DFT results

When an ordered monolayer of the phosphonic acid C12H27O3P (R-PO(OH)2 → RPO3H* + ½ H2, R = dodecyl) on adsorbate-free Pd(111) surface (coverage 5.09 molecules nm⁻², 1 per surface cell) is calculated with BEEF-vdW on rev-vdW-DF2 geometries (remark: not checked against measurements; r2SCAN+rVV10's magnetism here may be an artefact), the reaction energy per molecule (from the uncoated surface and the gas, negative if favourable) is -0.77 eV and the work function of the uncoated surface is 5.48 eV.
We ran rev-vdW-DF2 on an ordered monolayer of the phosphonic acid C4H11O3P (R-PO(OH)2 → RPO3H* + ½ H2, R = butyl) on bare Re(0001) (3.81 molecules per nm², 1 per cell) (remark: not checked against measurements) and found that its reaction energy per molecule (from the uncoated surface and the gas, negative if favourable) is -2.51 eV, its reaction energy per area (from the uncoated surface and the gas, negative if favourable) is -9.6 eV/nm² and its work function of the uncoated surface is 5.29 eV.
When an ordered monolayer of C6H6O (R-OH → RO* + H*, R = phenyl, H* on a surface anion) on bare (001)-oriented monoclinic ZrO2 surface (coverage 3.73 molecules nm⁻², 1 per surface cell) is calculated with BEEF-vdW on rev-vdW-DF2 geometries (remark: not checked against measurements; the surface may rebuild to a lower form), the reaction energy per molecule (from the uncoated surface and the gas, negative if favourable) is -1.51 eV.
We ran BEEF-vdW on rev-vdW-DF2 geometries on an ordered monolayer of the thiol C18H38S (R-SH → RS* + H*, R = octadecyl, H* on a surface anion) on pristine (010) surface of β-Ga2O3 (coverage 2.91 molecules nm⁻², 2 per surface cell) (remark: not checked against measurements; the uncoated surface has a lower, rebuilt form) and found that its reaction energy per molecule (from the uncoated surface and the gas, negative if favourable) is -3.17 eV.
When an ordered monolayer of the phosphonic acid C11H26NO3P (R-PO(OH)2 → RPO3H* + ½ H2, R = 11-aminoundecyl) on adsorbate-free Mo(110) surface (coverage 4.77 molecules nm⁻², 1 per surface cell) is calculated with rev-vdW-DF2 (remark: not checked against measurements), the reaction energy per molecule (from the uncoated surface and the gas, negative if favourable) is -3.80 eV, the reaction energy per area (from the uncoated surface and the gas, negative if favourable) is -18.1 eV/nm² and the work function of the uncoated surface is 4.83 eV.
When an ordered monolayer of the alcohol C8H18O (R-OH → RO* + ½ H2, R = octyl) on clean TiN(100) (coverage 3.74 molecules nm⁻², 1 per surface cell) is calculated with optB88-vdW on rev-vdW-DF2 geometries (remark: not checked against measurements), the reaction energy per molecule (from the uncoated surface and the gas, negative if favourable) is -2.30 eV.
When an ordered monolayer of the amine C18H39N (R-NH2 → RNH2*, R = octadecyl) on adsorbate-free Cu(110) surface (coverage 4.46 molecules nm⁻², 2 per surface cell) is calculated with BEEF-vdW on rev-vdW-DF2 geometries (remark: not checked against measurements; a thicker slab binds a little more weakly), the reaction energy per molecule (from the uncoated surface and the gas, negative if favourable) is -1.69 eV.
We ran rev-vdW-DF2 on an ordered monolayer of the carboxylic acid C5H10O2 (R-COOH → RCOO* + ½ H2, R = butyl) on adsorbate-free Ti(0001) surface (coverage 3.85 molecules nm⁻², 2 per surface cell) (remark: not checked against measurements; r2SCAN+rVV10's magnetism here may be an artefact; a carboxylate has bent over, and binds through its carbon too; without spin, though the layer may be magnetic) and found that its reaction energy per molecule (from the uncoated surface and the gas, negative if favourable) is -5.19 eV and its reaction energy per area (from the uncoated surface and the gas, negative if favourable) is -20.0 eV/nm².
When an ordered monolayer of the thiol C8H18S (R-SH → RS* + ½ H2, R = octyl) on bare NiAl(110) (4.33 molecules per nm², 1 per cell) is calculated with r2SCAN+rVV10 on rev-vdW-DF2 geometries (remark: not checked against measurements), the reaction energy per molecule (from the uncoated surface and the gas, negative if favourable) is -1.83 eV and the work function of the uncoated surface is 4.90 eV.
When an ordered monolayer of the phosphonic acid C10H6F17O3P (R-PO(OH)2 → RPO3H* + H*, R = 1H,1H,2H,2H-perfluorodecyl, H* on a surface anion) on uncoated wurtzite-phase ZnO (10-10) (coverage 2.39 molecules nm⁻², 2 per surface cell) is calculated with rev-vdW-DF2 (remark: not checked against measurements), the reaction energy per molecule (from the uncoated surface and the gas, negative if favourable) is -3.93 eV and the reaction energy per area (from the uncoated surface and the gas, negative if favourable) is -9.4 eV/nm².
We ran BEEF-vdW on rev-vdW-DF2 geometries on an ordered monolayer of the thiol C11H25NS (R-SH → RS* + H*, R = 11-aminoundecyl, H* on a surface anion) on clean GaN(10-10) (coverage 3.04 molecules nm⁻², 1 per surface cell) (remark: not checked against measurements) and found that its reaction energy per molecule (from the uncoated surface and the gas, negative if favourable) is -3.24 eV.
When an ordered monolayer of the thiol C4H10S (R-SH → RS* + ½ H2, R = butyl) on clean ZrN(100) (coverage 4.77 molecules nm⁻², 1 per surface cell) is calculated with optB88-vdW on rev-vdW-DF2 geometries (remark: not checked against measurements), the reaction energy per molecule (from the uncoated surface and the gas, negative if favourable) is -2.37 eV.
When an ordered monolayer of the sulfonic acid C18H38O3S (R-SO3H → RSO3* + ½ H2, R = octadecyl) on bare Al(111) (3.63 molecules per nm², 1 per cell) is calculated with rev-vdW-DF2 (remark: not checked against measurements; a thicker slab binds a little more weakly), the reaction energy per molecule (from the uncoated surface and the gas, negative if favourable) is -3.62 eV and the reaction energy per area (from the uncoated surface and the gas, negative if favourable) is -13.1 eV/nm².
We ran optB88-vdW on rev-vdW-DF2 geometries on an ordered monolayer of the alcohol C10H5F17O (R-OH → RO* + H*, R = 1H,1H,2H,2H-perfluorodecyl, H* on a surface anion) on adsorbate-free rutile-type GeO2(110) (coverage 2.8 molecules nm⁻², 1 per surface cell) (remark: not checked against measurements; sensitive to the slab's thickness) and found that its reaction energy per molecule (from the uncoated surface and the gas, negative if favourable) is -2.64 eV.
When an ordered monolayer of the silanetriol C12H12O3Si (O-H* + R-Si(OH)3 → O-Si(OH)2R* + H2O, R = biphenyl-4-yl) on 4H-SiC(0001), with one OH on each top Si atom (coverage 3.49 molecules nm⁻², 2 per surface cell) is calculated with optB88-vdW on rev-vdW-DF2 geometries (remark: not checked against measurements; on the hexagonally stacked one of this polytype's two terraces; the silanes aren't cross-linked), the reaction energy per molecule (from the uncoated surface and the gas, negative if favourable) is -1.31 eV.
We ran rev-vdW-DF2 on an ordered monolayer of the amine C8H19N (R-NH2 → RNH2*, R = octyl) on adsorbate-free Ag(111) surface (coverage 3.97 molecules nm⁻², 2 per surface cell) (remark: not checked against measurements; not every molecule is bonded to the surface) and found that its reaction energy per molecule (from the uncoated surface and the gas, negative if favourable) is -1.07 eV and its reaction energy per area (from the uncoated surface and the gas, negative if favourable) is -4.2 eV/nm².